compound, case, method, remark, result
Bi_2 cluster on monolayer MoS2, "putative global minimum, unreacted with the surface", HSE06+D3(BJ)//r²SCAN+rVV10, the same calculation in r2SCAN+rVV10 missed its lab check, energy per atom to break the cluster up completely into isolated adatoms on the surface 1.04 eV; dissociation energy for loss of one atom as an isolated adatom 2.08 eV; mean adsorption energy per atom relative to free atoms (positive = exothermic) 1.59 eV
6-atom Cu cluster on the Ru(0001) surface, "putative global minimum, unreacted with the surface", r²SCAN+rVV10, this method missed its lab check; the program warned about an electronic state, energy per atom to break the cluster up completely into isolated adatoms on the surface 0.33 eV; dissociation energy for loss of one atom as an isolated adatom 0.49 eV
"Au_2/α-cristobalite SiO2(101), F coverage 4.9 per nm²", "putative global minimum, unreacted with the surface", r²SCAN+rVV10, this method missed its lab check, energy per atom to break the cluster up completely into isolated adatoms on the surface 1.24 eV; dissociation energy for loss of one atom as an isolated adatom 2.47 eV; energy per metal atom referenced to the bulk phase of the metal 2.23 eV; mean adsorption energy per atom relative to free atoms (positive = exothermic) 1.59 eV
clean GaAs(110) surface with an adsorbed Ag_6 cluster, "putative global minimum, unreacted with the surface", rev-vdW-DF2, "the same calculation in r2SCAN+rVV10 missed its lab check; a larger cell may hold a lower, longer shape; the flat form isn't level", energy per atom to break the cluster up completely into isolated adatoms on the surface 0.53 eV; dissociation energy for loss of one atom as an isolated adatom 0.89 eV; energy per metal atom referenced to the bulk phase of the metal 0.62 eV; mean adsorption energy per atom relative to free atoms (positive = exothermic) 2.14 eV; splitting energy into 4-atom + 2-atom adsorbed clusters 0.36 eV; splitting energy into 3-atom + 3-atom adsorbed clusters 0.62 eV
Ir_3 on clean monoclinic HfO2(-111), "putative global minimum, unreacted with the surface", r²SCAN+rVV10, this method missed its lab check; rests on an intact structure that is metastable against reacting with the surface, energy per atom to break the cluster up completely into isolated adatoms on the surface 1.70 eV; dissociation energy for loss of one atom as an isolated adatom 2.65 eV; energy per metal atom referenced to the bulk phase of the metal 2.88 eV; mean adsorption energy per atom relative to free atoms (positive = exothermic) 4.70 eV
Ir_3 on hydroxylated α-Al2O3(0001) (15.3 bridging OH nm⁻²), "putative global minimum, unreacted with the surface", r²SCAN+rVV10, this method missed its lab check, energy per atom to break the cluster up completely into isolated adatoms on the surface 2.22 eV; dissociation energy for loss of one atom as an isolated adatom 3.38 eV; energy per metal atom referenced to the bulk phase of the metal 3.96 eV; mean adsorption energy per atom relative to free atoms (positive = exothermic) 3.62 eV
clean RuO2(110) surface with an adsorbed Co_5 cluster, "putative global minimum, unreacted with the surface", r²SCAN+rVV10, this method missed its lab check; the slab's magnetism may be an artefact, energy per atom to break the cluster up completely into isolated adatoms on the surface 0.49 eV; dissociation energy for loss of one atom as an isolated adatom 0.68 eV; mean adsorption energy per atom relative to free atoms (positive = exothermic) 4.15 eV
5-atom W cluster on the Ir(111) surface, "putative global minimum, unreacted with the surface", r²SCAN+rVV10, this method missed its lab check, energy per atom to break the cluster up completely into isolated adatoms on the surface 0.34 eV; dissociation energy for loss of one atom as an isolated adatom 0.76 eV; energy per metal atom referenced to the bulk phase of the metal 1.35 eV; mean adsorption energy per atom relative to free atoms (positive = exothermic) 7.00 eV; splitting energy into 3-atom + 2-atom adsorbed clusters 1.19 eV